Simulation summary

Ca₅Si₂N₆ in C2/m, #12; DD-r2SCANH; DD-r²SCANH E_g(min. direct) − E_g(fundamental): 0.04 eV
zinc-blende CdTe in F-43m; DD-r2SCANH with spin-orbit coupling; DD-r²SCANH E_g(min. direct) − E_g(fundamental): 0.00 eV
Mg₃ZnTe₄ in Pmn2₁, #31; DD-r2SCANH with spin-orbit coupling; DD-r²SCANH E_g(min. direct) − E_g(fundamental): 0.00 eV
Li5InSe4 in Pmmn; DD-r2SCANH with spin-orbit coupling; DD-r²SCANH E_g(min. direct) − E_g(fundamental): 0.00 eV
Cs₂AgNbS₄ in Fddd, #70; DD-r2SCANH with spin-orbit coupling; DD-r²SCANH E_g(min. direct) − E_g(fundamental): 0.09 eV
polar orthorhombic zirconia; DD-r2SCANH with spin-orbit coupling; DD-r²SCANH E_g(min. direct) − E_g(fundamental): 0.15 eV
K2CaPbO4 in P2/m; DD-r2SCANH with spin-orbit coupling; DD-r²SCANH E_g(min. direct) − E_g(fundamental): 0.28 eV
Ag₂MgGeSe₄ in I4̄, #82; DD-r2SCANH with spin-orbit coupling; DD-r²SCANH E_g(min. direct) − E_g(fundamental): 0.00 eV
YAlO₃ (yttrium orthoaluminate) in Pnma, #62; DD-r2SCANH with spin-orbit coupling; DD-r²SCANH E_g(min. direct) − E_g(fundamental): 0.00 eV
CaCu₂O₄ in I4₁/a, #88; DD-r2SCANH with spin-orbit coupling; DD-r²SCANH E_g(min. direct) − E_g(fundamental): 0.04 eV
delafossite copper gallium oxide in R3̄m, #166; DD-r2SCANH with spin-orbit coupling; DD-r²SCANH E_g(min. direct) − E_g(fundamental): 1.31 eV